formula; system; method; remark; result
gaseous Al(CF3)Cl; name: chloro(trifluoromethyl)aluminium; ωB97X-D3(BJ); -; "aluminum–carbon distance 2.052 Å; aluminum–chlorine distance 2.094 Å; ∠C–Al–Cl 113 deg"
nitrided SiO2/Si(001); "Si atom (bonded to 1 O at 1.64 Å, 1 F at 1.66 Å and 2 Si at 2.33 Å; bonded to the added F; 1.3 Å into the Si from the interface) at a regular Si-Si bond with added F (charge +1; 1.2 Å into the Si from the interface) in a stack"; HSE06 ΔSCF; "atoms' shifts narrowly missed their lab check; one small model of the interface; the frozen core made Si's shifts 12% too large in test molecules"; Si 2p binding energy shift with respect to the average in the interior of defect-free silicon 2.71 eV